DFT results

compound	symmetry	functional	result
Ag2 Cl6 Re1	Fm-3m	r2SCAN	largest atomic moment 1.75 μB; magnetisation 0.00 T; lead of parallel spins over the best other order -40 meV per magnetic atom
Al8 Mg1 Sc4	R3m	r2SCAN	volume 18.5 Å³ per atom
Al7 Ni1 Ti1 V1	I4/mmm	r2SCAN	bulk modulus 128 GPa
As1 Rb1 Sr1	P4/nmm	r2SCAN	magnetic moment 0.00 μB per atom